Rh(211) with adsorbed C₂H₆ by optB88-vdW//rev-vdW-DF2 (remark: the same calculation in rev-vdW-DF2 missed its lab check) → chemisorption or physisorption energy (negative if bound) -0.42 eV, formation energy referenced to gas-phase CH₄ and H₂ 0.30 eV
a 5-atom Re cluster on W(110), unreacted with the surface by RPBE (remark: the same calculation in r2SCAN+rVV10 missed its lab check) → energy of the heaped or upright form less the flat-lying form 1.07 eV
asymmetric 51.7° grain boundary (6 -8 5)/(2 0 -1) (Σ25) in CsCl-type RuAl by r²SCAN + Landauer transport (remark: this method missed its lab check on pure metals' clean boundaries; a form of nearly equal energy has another resistance) → specific resistance 1.43 fΩ m², average probability that an electron coming from the (6 8̄ 5) grain is reflected 66.5 %, average probability that an electron coming from the (2 0 1̄) grain is reflected 65.4 %, Landauer conductance divided by cross-sectional area 0.4624 ×10¹⁵ S/m²
Cu_Ga point defect in suspended monolayer GaS by dielectric-dependent range-separated hybrid r²SCAN (remark: the defect holds the carrier little better than the perfect sheet does; such values missed their lab check) → E(+/2+) - E_VBM -0.37 eV, E_CBM - E(+/2+) 4.66 eV, vacuum-referenced (+2/+1) charge transition level -7.70 eV
the gas-phase reaction AlH(CH3)Cl → Al(CH2)Cl + H2 by CCSD(T)//PBE0-D3(BJ) (remark: the same calculation in ωB97M-V missed its lab check on main-group barriers) → Eyring activation enthalpy at 298 K (single step) 304.0 kJ/mol
amorphous InGaZnO4 (cooled at 3 K/ps), O atom (bonded to 3 Ga; 2.48 Å from the defect) at interstitial H (charge -1; as a hydroxyl; nearest metals Ga at 2.4 Å, In at 2.5 Å, In at 2.8 Å, In at 3.2 Å and Zn at 3.3 Å) by HSE06 on r²SCAN geometries (remark: such values missed their lab check; a learned potential made the glass; it may ionize in a larger cell; metals trap two of the electrons, and in HSE06 such forms are almost never as stable as charge +1; includes a lasting rearrangement of the glass) → ¹⁷O QCC (C_Q) 5.78 MHz
alpha-quartz SiO2 (P3221), Se on O's site by DD-RSH-CAM → distance between Se and its nearest neighbor Si in the -2 charge state 2.17 Å, distance of the Se atom from the lattice site, charge -2 0.75 Å
an adlayer of NH2 on Al/Ir-terminated IrAl(110), 1.02 nm² cell by optB88-vdW//rev-vdW-DF2 (remark: not checked against measurements; lies above a mixture of thinner and denser layers in rev-vdW-DF2) → adlayer formation energy per adsorbate at 9.8/nm², with gaseous NH₃ and H₂ as reference states -0.26 eV
isolated slab with 5 metal-atom layers built from bulk P21/c HfO₂ in the (1̄11) orientation, 44 Å² surface cell, 2 O swapped for NH on each of the top and bottom faces by r²SCAN on r²SCAN+rVV10 geometries (remark: not checked against measurements; sensitive to the arrangement of H) → unsigned vacuum potential jump ΔV_vac between opposite faces 0.00 eV
Si(100)-2×1:H, with a single H on every dimer atom, reaction Si-H* + hexyne → Si-(hexyne·H)* (hexyne = 3-hexyne), 1.18 nm² periodic slab model by rev-vdW-DF2//r²SCAN+rVV10 (remark: not checked against measurements) → reaction energy with the products still adsorbed, referenced to the separated reactants -2.04 eV
gas-phase dissociation AlH(SiMe3) → Al(SiMe3) + H by PBE0-D3(BJ)//ωB97X-D3(BJ) (remark: not checked against measurements) → BDE at 0 K 2.36 eV
gaseous SnMe3(NHtBu), name: (tert-butylamido)trimethyltin by binary-encounter-Bethe (BEB) theory on Hartree-Fock orbitals with an ωB97M-V threshold (remark: not checked against measurements) → electron-impact total ionization cross section (TICS) at 8 eV 0.0152 Å², electron-impact total ionization cross section (TICS) at 10 eV 0.415 Å², electron-impact total ionization cross section (TICS) at 12 eV 1.12 Å², electron-impact total ionization cross section (TICS) at 15 eV 3.13 Å², electron-impact total ionization cross section (TICS) at 20 eV 9.01 Å², electron-impact total ionization cross section (TICS) at 30 eV 17.5 Å²